First-principles data

Q: What does HISS give for a complex of one oxygen vacancy and 2 hydrogen atoms near the interface of HfO2 on Ge(001) (0.4 Å into the amorphous HfO2 from interface 1, the upper (001) face of germanium against HfO2) (remark: one site in one model; the passivant doesn't stay bonded at the defect; not checked against measurements)?
A: The binding energy relative to 2 free H atoms (positive if bound), Fermi level at the VBM of Ge is 7.19 eV and the binding energy relative to 2 free H atoms (positive if bound), Fermi level at mid-gap of Ge is 6.26 eV.

Task: estimate the r2SCAN result for an N vacancy with added 2 H near the interface of Al2O3 on Al0.25Ga0.75N(0001) (1.5 Å into the Al0.25Ga0.75N from interface 1, the Ga face, (0001), of Al0.25Ga0.75N against Al2O3) (remark: one site in one model; the defect moves or rebonds away from this site; its depth differs with its charge; not checked against measurements).
Answer: binding energy w.r.t. 2 gas-phase H atoms (positive when bound), mid-gap Fermi level of Al0.25Ga0.75N 3.80 eV